## Si, Os interstitial (Os_{i}), charge state +1, S = 1/2, approximately D2d symmetry
r²SCAN on HSE06 geometries results
remark: sensitive to the k-mesh
total net spin on osmium atoms: 0.40 electrons
total net spin on silicon atoms: 0.61 electrons